First-principles data

* Al/V co-doped tetragonal Hf0.5Zr0.5O2 (P42/nmc) with 9.38% Al and 9.38% V on the cation sites, relaxed lattice parameters and positions (zero stress), one Hf13Zr13Al3V3O64 SQS, no configurational averaging: PBEsol (remark: not checked against measurements; the tetragonal cell is distorted, and is tetragonal only on average) mean optical permittivity 5.41
* lanthanum- and hydrogen-doped tetragonal HfO2 (space group P42/nmc) with La on 6.25% of the cation sites and H on 3.12% of the anion sites, relaxed lattice parameters and positions (zero stress), one Hf30La2O62H2 SQS, no configurational averaging: LDA (remark: not checked against measurements; the tetragonal cell is distorted, and is tetragonal only on average) mean optical permittivity 5.24
* HfO2 in the monoclinic P21/c phase, Y substituting on 3.12% of cation sites and F on 1.56% of anion sites, relaxed lattice parameters and positions (zero stress), one Hf31YO63F SQS, no configurational averaging: r²SCAN+rVV10 (remark: not checked against measurements) mean optical permittivity 4.53
* polar Pca2₁ Hf0.5Zr0.5O2 containing Pr on 12.5% of cation sites together with compensating O-site vacancies on 3.12% of O sites, relaxed lattice parameters and positions (zero stress), one Hf14Zr14Pr4O62 SQS, no configurational averaging: r2SCAN (remark: not checked against measurements) mean optical permittivity 4.75